We ran HSE06 on r2SCAN geometries on a Ga atom (neighbours O at 1.85, 1.86 and 1.88 Å; nearest metal Zn at 2.87 Å; 1.78 Å from the defect) with the most spin in its sphere at an O vacancy (charge +1; the missing O was bonded to 1 In, 1 Ga and 2 Zn; nearest metals Ga at 1.8 Å, Zn at 2.0 Å, In at 2.5 Å, Zn at 2.6 Å and Ga at 3.2 Å) in amorphous In-Ga-Zn oxide (In:Ga:Zn = 1:1:4) (remark: not checked against measurements; a learned potential made the glass; this method's Ga and In couplings were 30 to 70% too small in two measured radicals; the isotropic part lacks core polarization; this form is never the stable one in HSE06) and found that its isotropic hyperfine parameter for ⁶⁹Ga is 1538 MHz, its smallest-magnitude principal value of the ⁶⁹Ga hyperfine tensor is 1470 MHz, its principal ⁶⁹Ga hyperfine coupling constant of intermediate magnitude is 1472 MHz and its largest-magnitude principal value of the ⁶⁹Ga hyperfine tensor is 1671 MHz. We ran RPBE//rev-vdW-DF2 on the dissociation step *CNH₂ → *NH₂ + *C on the Al-terminated (100) facet of RuAl (remark: not checked against measurements) and found that its reaction energy with each species adsorbed separately is -0.93 eV.